Simulation summary

According to r2SCAN, CaSc2AlO (space group #123) has an electrons per atom (filled shells, Sc 3d) of 1.8, a band centre from the Fermi level (filled shells, Sc 3d) of -2.01 eV, an electrons per atom (filled shells, Al 3p) of 3.1, a band centre from the Fermi level (filled shells, Al 3p) of -1.85 eV, an electrons per atom (filled shells, O 2p) of 5.1 and a band centre from the Fermi level (filled shells, O 2p) of -6.52 eV.